Computed values

Compound; Space group; Case; Theory; Root-mean-square displacement of Tl along one axis at 298 K by PBEsol [Å]
Tl2PdSnSe4; I4/mcm; element: Tl; PBEsol, harmonic; 0.204
TlScSe2; R-3m; element: Tl; PBEsol, harmonic; 0.148